formula	symmetry	theory	remark	conduction-band effective mass [m0]
Zn3Hg2Te5	No. 160	r2SCAN+SOC	doubtful: the gap is so narrow that the bands may be inverted	0.04
Sc2InAlN4	No. 160	rev-vdW-DF2	-	0.43